Calculated properties

Formula & Symmetry & System & Theory & Remark & Result \\
\hline
ThCr$_{2}$B$_{6}$ & Immm & electrons in the conduction band & r2SCAN + SOC & The undoped crystal's own electrons and holes change the coefficient by 10 μV/K or more up to 10²¹ per cm³ at 300 K, up to 10²¹ at 600 K and up to 10²¹ at 900 K, and the second set's often at heavier doping and lower temperature too. Those values, of which some even have their sign reversed, hang on the overlap, and on giving electrons and holes the same relaxation time. r2SCAN can close a real gap & thermopower at 300 K for a doping level of 1e+18 cm⁻³ 13 uV/K; thermopower at 300 K for a doping level of 1e+19 cm⁻³ 13 uV/K; thermopower at 300 K for a doping level of 1e+20 cm⁻³ 13 uV/K; thermopower at 300 K for a doping level of 1e+21 cm⁻³ 10 uV/K \\
Zr2O(AsO4)2 & C2/m & electrons & r2SCAN + SOC & - & thermopower at 300 K for a doping level of 1e+18 cm⁻³ -755 uV/K; thermopower at 300 K for a doping level of 1e+19 cm⁻³ -557 uV/K; thermopower at 300 K for a doping level of 1e+20 cm⁻³ -360 uV/K; thermopower at 300 K for a doping level of 1e+21 cm⁻³ -171 uV/K \\
K$_{2}$LiVO$_{4}$ & C2/m & valence-band holes & r2SCAN + SOC & The holes are so heavy that they may hop rather than move in bands, which the calculation assumes & thermopower at 300 K for a doping level of 1e+18 cm⁻³ 758 uV/K; thermopower at 300 K for a doping level of 1e+19 cm⁻³ 559 uV/K; thermopower at 300 K for a doping level of 1e+20 cm⁻³ 362 uV/K; thermopower at 300 K for a doping level of 1e+21 cm⁻³ 173 uV/K \\
Cu$_{2}$HgSnS$_{4}$ & Pmn2$_{1}$ & valence-band holes & r2SCAN + SOC & The undoped crystal's own electrons and holes change the coefficient by 10 μV/K or more up to 10¹⁹ per cm³ at 300 K, up to 10²⁰ at 600 K and up to 10²⁰ at 900 K, and the second set's often at heavier doping and lower temperature too. Those values, of which some even have their sign reversed, hang on the gap, and on giving electrons and holes the same relaxation time. r2SCAN usually makes a gap too narrow. HSE06 gives these bands a gap of 0.74 eV & thermopower at 300 K for a doping level of 1e+18 cm⁻³ -67 uV/K; thermopower at 300 K for a doping level of 1e+19 cm⁻³ 131 uV/K; thermopower at 300 K for a doping level of 1e+20 cm⁻³ 187 uV/K; thermopower at 300 K for a doping level of 1e+21 cm⁻³ 74 uV/K \\
InTa$_{3}$O$_{9}$ & P2$_{1}$/m & electrons in the conduction band & HSE06 + SOC & - & thermopower at 300 K for a doping level of 1e+18 cm⁻³ -497 uV/K; thermopower at 300 K for a doping level of 1e+19 cm⁻³ -302 uV/K; thermopower at 300 K for a doping level of 1e+20 cm⁻³ -129 uV/K; thermopower at 300 K for a doping level of 1e+21 cm⁻³ -55 uV/K \\
CdSb$_{2}$ & I4$_{1}$22 & electrons in the conduction band & HSE06 + SOC & - & thermopower at 300 K for a doping level of 1e+18 cm⁻³ -264 uV/K; thermopower at 300 K for a doping level of 1e+19 cm⁻³ -107 uV/K; thermopower at 300 K for a doping level of 1e+20 cm⁻³ -39 uV/K \\
lithium propionate & P2$_{1}$/c & valence-band holes & r2SCAN + SOC & The holes are so heavy that they may hop rather than move in bands, which the calculation assumes & thermopower at 300 K for a doping level of 1e+18 cm⁻³ 810 uV/K; thermopower at 300 K for a doping level of 1e+19 cm⁻³ 612 uV/K; thermopower at 300 K for a doping level of 1e+20 cm⁻³ 414 uV/K; thermopower at 300 K for a doping level of 1e+21 cm⁻³ 221 uV/K \\
TbH3 & P-3c1 & holes & HSE06 & - & thermopower at 300 K for a doping level of 1e+18 cm⁻³ 350 uV/K; thermopower at 300 K for a doping level of 1e+19 cm⁻³ 166 uV/K; thermopower at 300 K for a doping level of 1e+20 cm⁻³ 46 uV/K \\
In$_{3}$AsTeSe$_{2}$ & Cm & electrons in the conduction band & HSE06 + SOC & - & thermopower at 300 K for a doping level of 1e+18 cm⁻³ -226 uV/K; thermopower at 300 K for a doping level of 1e+19 cm⁻³ -80 uV/K; thermopower at 300 K for a doping level of 1e+20 cm⁻³ -24 uV/K \\
BaZnOTe & P6$_{3}$mc & valence-band holes & r2SCAN + SOC & - & thermopower at 300 K for a doping level of 1e+18 cm⁻³ 391 uV/K; thermopower at 300 K for a doping level of 1e+19 cm⁻³ 203 uV/K; thermopower at 300 K for a doping level of 1e+20 cm⁻³ 72 uV/K; thermopower at 300 K for a doping level of 1e+21 cm⁻³ 26 uV/K \\
cubic perovskite CsYbF$_{3}$ & - & valence-band holes & r2SCAN + SOC & The undoped crystal's own electrons and holes change the coefficient by 10 μV/K or more up to 10²¹ per cm³ at 300 K, up to 10²¹ at 600 K and up to 10²¹ at 900 K, and the second set's often at heavier doping and lower temperature too. Those values, of which some even have their sign reversed, hang on the gap, and on giving electrons and holes the same relaxation time. r2SCAN can close a real gap. HSE06 gives these bands a gap of 1.18 eV; The holes are so heavy that they may hop rather than move in bands, which the calculation assumes & thermopower at 300 K for a doping level of 1e+18 cm⁻³ -40 uV/K; thermopower at 300 K for a doping level of 1e+19 cm⁻³ -40 uV/K; thermopower at 300 K for a doping level of 1e+20 cm⁻³ -41 uV/K; thermopower at 300 K for a doping level of 1e+21 cm⁻³ -46 uV/K \\
CaAg$_{2}$SnS$_{4}$ & I$\bar{4}$2m & valence-band holes & r2SCAN + SOC & - & thermopower at 300 K for a doping level of 1e+18 cm⁻³ 592 uV/K; thermopower at 300 K for a doping level of 1e+19 cm⁻³ 396 uV/K; thermopower at 300 K for a doping level of 1e+20 cm⁻³ 220 uV/K; thermopower at 300 K for a doping level of 1e+21 cm⁻³ 104 uV/K \\
MgInGaTe4 & I-4 & holes & HSE06 + SOC & - & thermopower at 300 K for a doping level of 1e+18 cm⁻³ 485 uV/K; thermopower at 300 K for a doping level of 1e+19 cm⁻³ 290 uV/K; thermopower at 300 K for a doping level of 1e+20 cm⁻³ 119 uV/K; thermopower at 300 K for a doping level of 1e+21 cm⁻³ 36 uV/K \\
Sr6Te3SeS2 & C2/m & electrons & HSE06 + SOC & - & thermopower at 300 K for a doping level of 1e+18 cm⁻³ -486 uV/K; thermopower at 300 K for a doping level of 1e+19 cm⁻³ -291 uV/K; thermopower at 300 K for a doping level of 1e+20 cm⁻³ -118 uV/K; thermopower at 300 K for a doping level of 1e+21 cm⁻³ -25 uV/K \\
rock-salt ScP & Fm-3m & electrons & r2SCAN + SOC & The undoped crystal's own electrons and holes change the coefficient by 10 μV/K or more up to 10²¹ per cm³ at 300 K, up to 10²¹ at 600 K and up to 10²¹ at 900 K, and the second set's often at heavier doping and lower temperature too. Those values hang on the overlap, and on giving electrons and holes the same relaxation time. r2SCAN can close a real gap. HSE06 gives these bands no gap & thermopower at 300 K for a doping level of 1e+18 cm⁻³ -4 uV/K; thermopower at 300 K for a doping level of 1e+19 cm⁻³ -4 uV/K; thermopower at 300 K for a doping level of 1e+20 cm⁻³ -4 uV/K; thermopower at 300 K for a doping level of 1e+21 cm⁻³ -7 uV/K \\
double half-Heusler Ti$_{2}$Ni$_{2}$InSb & - & valence-band holes & r2SCAN + SOC & The undoped crystal's own electrons and holes change the coefficient by 10 μV/K or more up to 10¹⁹ per cm³ at 600 K and up to 10²⁰ at 900 K, and the second set's often at heavier doping and lower temperature too. Those values, of which some even have their sign reversed, hang on the gap, and on giving electrons and holes the same relaxation time. HSE06 gives these bands a gap of 0.60 eV & thermopower at 300 K for a doping level of 1e+18 cm⁻³ 692 uV/K; thermopower at 300 K for a doping level of 1e+19 cm⁻³ 494 uV/K; thermopower at 300 K for a doping level of 1e+20 cm⁻³ 297 uV/K; thermopower at 300 K for a doping level of 1e+21 cm⁻³ 116 uV/K \\